DFT results

We ran r²SCAN on the (20-3) surface of Ti3W [P21/m] and found that its surface energy σ is 2.1 J/m².

We ran r²SCAN on a (110)-oriented HfTiCu surface [P4/nmm, No. 129] and found that its workfunction is 4.0 eV.

We ran r²SCAN on alpha-Fe6Ga5 and found that its ΔE_f is -0.1 eV atom⁻¹.

When chalcopyrite ZnSnP2 [I-42d] is calculated with r2SCAN+rVV10, the atomic volume is 22 A^3/atom.

When zinc-blende AlP [F-43m, No. 216] is calculated with the study of doping limits (r2SCAN, against HSE06's band edges), the upper limit of the Fermi level under n-type doping, measured down from the CBM is -1.05 eV and the p-type doping limit relative to the valence band maximum is -0.06 eV.

When Al7Ge8SbO28 [P1] is calculated with an optimally tuned hybrid (PBE-based, with a spin-orbit correction), the calculated E_g,dir − E_g,fund (OT hybrid functional) is 0.19 eV.

We ran r²SCAN on ScZr4N6 [C2/m] and found that its atomic volume is 13 A^3/atom.

We ran the study of a defect (r2SCAN, against HSE06's band edges, with one trapped carrier's self-interaction removed) on a lithium-for-zinc substitution (Li_Zn) in ZnAlPSe [R3m, No. 160] and found that its formation energy of the defect with the Fermi level at mid-gap, under growth conditions that favour it is 0.47 eV.

We ran r2SCAN+U on Zn4Ni5Te3O18 [P3, No. 143] (remark: the magnetic order is undecided) and found that its largest local moment is 1.70 Bohr magnetons, its magnetization is 0.07 T and its energy of the lowest non-ferromagnetic order relative to the ferromagnetic state is -3 meV per magnetic atom.

We ran r2SCAN+rVV10 on (C4H4N2)(C2I2) [P-1, No. 2] and found that its ΔE_f is 0.3 eV atom⁻¹.

We ran r²SCAN on a (01-15)-oriented Nb3C2 surface [R-3m, No. 166] and found that its surface energy σ is 2.1 J/m².

We ran r²SCAN on CaY2O4 [Pnma, No. 62] and found that its atomic volume is 14 A^3/atom.

When a (310)-oriented Ca3MgSn2O8 surface [C2/c, No. 15] is calculated with r²SCAN, the surface energy σ is 1.2 J/m².

We ran r²SCAN on BaGaBi2 [C2/c, No. 15] and found that its compression modulus is 30 GPa.

We ran r2SCAN+rVV10 on ordered CdSnAs0.5P1.5 [C2, No. 5] and found that its total magnetic moment per atom is 0.0 μB per atom.

We ran HSE06 on Ba3CdTa2O9 [P-3m1, No. 164] and found that its ΔE_f is -2.9 eV atom⁻¹.